Computed values

Formula, Space group, System, Functional, E(ε) − E(0) [meV per atom], "Average in-plane normal stress (+ tensile, − compressive) [GPa]"
Rb3CdH5, I4/mcm, +0.8% biaxial strain in the (001) plane, r²SCAN, 0.203, 0.188